DFT results

* C3GeSi2 (space group P63mc), -1.6% isotropic strain within the (11-20) plane: DFT-PBE hole mass (harmonic mean over directions) 0.590 m_e, energy relative to the unstrained cell 9.050 meV/atom, mean in-plane stress, positive in tension -8.271 GPa
* ordered K1.5Na0.5SeO3 (space group P-3): optB88-vdW mean electron effective mass 1.36 electron masses